## LaIr2Al3 (P6/mmm), neutral Al-on-Ir antisite, 36-atom cell
vdW-DF results
density of states within about 0.4 eV of the Fermi energy: 0.588 states/eV per atom

## V3Al (Pm-3n)
DFT (LDA) results
density of states within about 0.4 eV of the Fermi energy: 1.500 states/eV per atom
maximum site-projected spin moment: 0.000 μB

## tetragonal nickel monoboride (I4_1/amd, no. 141)
PBEsol+DMFT results
maximum dynamically screened moment of a d shell in the paramagnetic state: 0.068 μB
largest instantaneous d-shell magnetic moment: 1.057 μB
effective mass enhancement: 1.203

## trigonal Mg3Cd3S2Se4 (P3m1, no. 156)
DFT-PBEsol results
calculated largest spacing between adjacent energy levels near the Fermi level: 1.075 eV
calculated HOMO-LUMO energy gap ΔE_HL: 1.075 eV

## cubic antiperovskite Ba3SnO, H replacing O (HO), 1 out of 8
r2SCAN+rVV10 results
remark: doubtful: it includes the strain energy of another functional's geometry
substitutional energy: 5.27 eV

## (1 1 0)-oriented B2 PtAl surface (Pm-3m, no. 221), 10.8 Å thin film
vdW-DF-cx results
density of states within about 0.2 eV of the Fermi energy: 0.362 states/eV per atom

## tetragonal Sr4Ca4Si3Ge (I4mm, no. 107)
optPBE-vdW results
bulk modulus K: 33 GPa

## trigonal Mo2V2STe7 (P3m1, no. 156), Al replacing vanadium (Al_{V}) (6-fold site), 1 out of 6
rVV10 results
cell parameter a: 3.589 Å
cell parameter along the c axis: 27.71 Å
⟨d⟩ from the doped site to its 6 NNs: 2.817 Å
relative change in mean atomic volume: 1.038 %